Computed values

Task: estimate the TASK result for indium vacancy with 3 incorporated hydrogen atoms near the interface of amorphous HfO$_{2}$ on amorphous In$_{2}$O$_{3}$ (in the amorphous In$_{2}$O$_{3}$, 3.0 Å away from interface 1) (remark: one site in one model; one charge is only metastable; the glass itself may hold the carrier; the same calculation in HSE06 missed its lab check).
Answer: trap energy E$_{T}$ − E$_{V}$ for the +1/0 transition, with respect to the a-In$_{2}$O$_{3}$ valence band -0.15 eV